Ta2O5 (Pbam, #55)
functional: LDA
remark: doubtful: it includes the strain energy of another functional's geometry
energy relative to the Pmmn structure: 134.4 meV/atom